Calculations on ZrMgLi2O4 in I-4m2 with G0W0@r²SCAN yield a complexity factor of the holes by G0W0 of 3.4, a hole mass by G0W0, in the lightest direction of 1.02 mₑ, a hole mass by G0W0, in the heaviest direction of 36.06 mₑ, an assured complexity factor of the holes by G0W0 of 3.4 and an assured density-of-states mass of the holes by G0W0 of 3.39 mₑ.

With DFT (r2SCAN), we obtain for Mo3Nb in Fm-3m a calculated band gap of 0.00 eV.

With optB86b-vdW, we obtain for Bi2Ge2S5 in P-3m1 a net moment of 0.00 μB per atom.

With phonons alone in r²SCAN, at 300 K, we obtain for Mo4W3 in I4/mmm a mean free path of electrons at 300 K in r2SCAN of 13.7 nm.

With hybrid DFT (HSE06), we obtain for In2S3 in R-3c a net moment of 0.00 μB per atom.

With r²SCAN+rVV10, we obtain for Zn2TeSe in P-4m2 a density-of-states mass of the electrons of 0.13 mₑ, a density-of-states mass of the holes of 1.16 mₑ, an electrons' least distance to the next band, among the states near their edge of 1.46 eV, an electron mass in the lightest direction of 0.13 mₑ, an electron mass in the heaviest direction of 0.14 mₑ and a distance from the electrons' edge to the other spin's of 0.00 eV.

With hybrid DFT (HSE06), we obtain for AuAsO4 in C2/c a calculated band gap of 3.72 eV.

With DFT (r2SCAN), we obtain for FeLa3O6 in Cmc21 (remark: without scattering by spins) a lattice thermal conductivity along a at 300 K by the Boltzmann equation in r2SCAN of 2.93 W/(m K), a lattice thermal conductivity along b at 300 K by the Boltzmann equation in r2SCAN of 2.47 W/(m K), a lattice thermal conductivity along c at 300 K by the Boltzmann equation in r2SCAN of 3.98 W/(m K), a mean lattice thermal conductivity with one isotope of each element at 300 K by the Boltzmann equation in r2SCAN of 3.13 W/(m K) and a lattice thermal conductivity in its best direction at 300 K by the Boltzmann equation in r2SCAN of 3.98 W/(m K).

With r²SCAN+rVV10, we obtain for Sn2Sb2Te4S in P-3m1 an energy of formation of -0.22 eV per atom.

With DFT (r2SCAN), we obtain for the (131) facet of Pd5BaP3 in Cmcm a surface energy of 0.95 J/m².

With DFT (r2SCAN), we obtain for Ga2SiTe in P-4m2 (temperature: 300) a lattice thermal conductivity along c at 300 K by the Boltzmann equation in r2SCAN of 12.34 W/(m K).

With hybrid DFT (HSE06), we obtain for ZnCu2Sr2O2S2 in I4/mmm a calculated least direct gap of 2.37 eV, a density of 5.39 g/cm³ and an energy above competing phases of 58 meV/atom.